Cs2ThI6 (111) surface (space group Fm-3m, #225), 20.6 Å thick film
functional: r2SCAN meta-GGA
surface energy: 0.0 J/m2